Task: estimate the PBEsol on rescaled r2SCAN geometries result for the Ag-C pair (Ag on Cu's site and interstitial C) in Cu (space group Fm-3m) (108-site supercell) (remark: not checked against measurements; only an order of magnitude, with no vibrational entropy).
Answer: log10 of the equilibrium pairing constant (the pairs' concentration over the product of the lone atoms', all per host atom, in dilute solution at 100 °C) 2.1 and log10 of the equilibrium pairing constant (the pairs' concentration over the product of the lone atoms', all per host atom, in dilute solution at 400 °C) 1.8

Q: What does PBEsol on rescaled r2SCAN geometries give for the N-O pair (interstitial N and interstitial O) in Al (space group Fm-3m) (108-site supercell) (remark: not checked against measurements; takes r2SCAN's k-mesh correction, which is too large for this functional; the interaction reaches far, so further shells and periodic images may matter; only an order of magnitude, with no vibrational entropy)?
A: The log10 of the equilibrium pairing constant (the pairs' concentration over the product of the lone atoms', all per host atom, in dilute solution at 100 °C) is 5.1 and the log10 of the equilibrium pairing constant (the pairs' concentration over the product of the lone atoms', all per host atom, in dilute solution at 400 °C) is 3.2.

Task: estimate the r2SCAN result for the C_i-N_i defect pair in CuAl2 (copper dialuminide) (space group #140) (θ-phase supercell with 96 lattice sites) (remark: not checked against measurements; only an order of magnitude, with no vibrational entropy).
Answer: log10 of the equilibrium pairing constant (the pairs' concentration over the product of the lone atoms', all per host atom, in dilute solution at 100 °C) 4.8 and log10 of the equilibrium pairing constant (the pairs' concentration over the product of the lone atoms', all per host atom, in dilute solution at 400 °C) 3.1

Q: What does r2SCAN give for the Cu-C pair (Cu on Ir's site and interstitial C) in Ir (space group Fm-3m) (108-site supercell) (remark: not checked against measurements; only an order of magnitude, with no vibrational entropy)?
A: The log10 of the equilibrium pairing constant (the pairs' concentration over the product of the lone atoms', all per host atom, in dilute solution at 100 °C) is 6.6 and the log10 of the equilibrium pairing constant (the pairs' concentration over the product of the lone atoms', all per host atom, in dilute solution at 400 °C) is 4.0.

Task: estimate the PBEsol on rescaled r2SCAN geometries result for the Ti_Mo-N_i pair in Mo (molybdenum) (space group #229) (108 atoms in the defect-free supercell) (remark: not checked against measurements; the interaction reaches far, so further shells and periodic images may matter; only an order of magnitude, with no vibrational entropy).
Answer: log10 of the equilibrium pairing constant (the pairs' concentration over the product of the lone atoms', all per host atom, in dilute solution at 100 °C) 7.8 and log10 of the equilibrium pairing constant (the pairs' concentration over the product of the lone atoms', all per host atom, in dilute solution at 400 °C) 4.5